DFT results

| crystal | space group | theory | result |
|---|---|---|---|
| C18H19N | C2, monoclinic | r2SCAN+rVV10 | N-site Vzz -9.66 ×10²¹ V/m²; η of the EFG at N 0.23; N quadrupolar coupling magnitude 4.77 MHz; max. NQR freq. (N) 3.85 MHz |
| SrMgIn6 | Amm2, orthorhombic | DFT (r2SCAN) | Sr-site Vzz 1.51 ×10²¹ V/m²; η of the EFG at Sr 0.97; Sr quadrupolar coupling magnitude 11.1 MHz; max. NQR freq. (Sr) 1.70 MHz; Mg-site Vzz -0.96 ×10²¹ V/m²; η of the EFG at Mg 0.75 |
| FrNp2O6 | P-1, triclinic | r2SCAN+U | Fr-site Vzz -0.74 ×10²¹ V/m²; η of the EFG at Fr 0.27 |
| cheremnykhite (Pb3Zn3V2TeO14) | - | DFT (r2SCAN) | Pb-site Vzz -34.8 ×10²¹ V/m²; η of the EFG at Pb 0.33; Zn-site Vzz -4.89 ×10²¹ V/m²; η of the EFG at Zn 0.95; Zn quadrupolar coupling magnitude 14.4 MHz; max. NQR freq. (Zn) 3.85 MHz |
| GePN3 | P2_1, monoclinic | DFT (r2SCAN) | Ge-site Vzz -12.5 ×10²¹ V/m²; η of the EFG at Ge 0.44; Ge quadrupolar coupling magnitude 59.4 MHz; max. NQR freq. (Ge) 9.75 MHz; P-site Vzz -5.18 ×10²¹ V/m²; η of the EFG at P 0.36 |
| Rb3Ba2PuO6 | C2/m, monoclinic | r2SCAN+U | Ba-site Vzz 19.0 ×10²¹ V/m²; η of the EFG at Ba 0.01; Ba quadrupolar coupling magnitude 108 MHz; max. NQR freq. (Ba) 54.1 MHz |
| CsAgCdCl4 | P21/m | r2SCAN+rVV10 | Cs-site Vzz -2.46 ×10²¹ V/m²; η of the EFG at Cs 0.21; Cs quadrupolar coupling magnitude 0.204 MHz; max. NQR freq. (Cs) 0.044 MHz; Ag-site Vzz 3.94 ×10²¹ V/m²; η of the EFG at Ag 0.70 |
| Ti3Cu4Ge4 | Immm, orthorhombic | DFT (r2SCAN) | Cu-site Vzz -1.06 ×10²¹ V/m²; η of the EFG at Cu 0.14; Cu quadrupolar coupling magnitude 5.66 MHz; max. NQR freq. (Cu) 2.84 MHz |
| Ag8Zn2Al | C2/m | DFT (r2SCAN) | Zn-site Vzz -1.04 ×10²¹ V/m²; η of the EFG at Zn 0.44; Zn quadrupolar coupling magnitude 3.06 MHz; max. NQR freq. (Zn) 0.886 MHz; Al-site Vzz -0.59 ×10²¹ V/m²; η of the EFG at Al 0.51 |
| Mg5NiCu4 | P4/mmm, tetragonal | DFT (r2SCAN) | Ni-site Vzz -0.86 ×10²¹ V/m²; η of the EFG at Ni 0.00; Ni quadrupolar coupling magnitude 3.35 MHz; max. NQR freq. (Ni) 1.68 MHz |
| VPd9Sn2 | P4/mmm, tetragonal | DFT (r2SCAN) | V-site Vzz -1.98 ×10²¹ V/m²; η of the EFG at V 0.00; V quadrupolar coupling magnitude 2.49 MHz; max. NQR freq. (V) 0.534 MHz; Sn-site Vzz 0.60 ×10²¹ V/m²; η of the EFG at Sn 0.00 |
| Cu2HfTe2S | C2/m, monoclinic | DFT (r2SCAN) | Hf-site Vzz -16.4 ×10²¹ V/m²; η of the EFG at Hf 0.09; Hf quadrupolar coupling magnitude 1335 MHz; max. NQR freq. (Hf) 286 MHz; S-site Vzz -8.21 ×10²¹ V/m²; η of the EFG at S 0.07 |